DFT results

HSE06 on r²SCAN geometries gives the recoil ejection of Cl from the surface of Si(111), with one Cl on each top Si atom (kick 25° from the outward normal at a random open azimuth to the Cl atom, which has 1 Cl-Si bond to the surface and is outermost, 1.15 nm² cell at 0 K) (remark: the same calculation in r2SCAN missed its lab check on differences between elements' cohesive energies) an energy cost of removing a neutral chlorine atom with all atomic positions fixed of 3.99 eV.